(0001) surface of β-Si$_3$N$_4$ bearing 6.0 OH and 6.0 NH per nm², recoil ejection of NH from the surface, COM kick to NH along the outward normal, E$_{recoil}$ = 11.47 eV, 2 N-Si bonds to slab, group's N at depth 1.35 Å from topmost atom, A$_{cell}$ = 1.50 nm², T = 0 K, one run by r2SCAN molecular dynamics -> NH kinetic energy perpendicular to the surface at 4.56 fs 9.52 eV, NH kinetic energy perpendicular to the surface at 9.79 fs 6.35 eV, NH kinetic energy perpendicular to the surface at 16.07 fs 3.98 eV, NH kinetic energy perpendicular to the surface at 22.98 fs 2.55 eV, NH kinetic energy perpendicular to the surface at 33.28 fs 1.61 eV, NH kinetic energy perpendicular to the surface at 45.3 fs 1.09 eV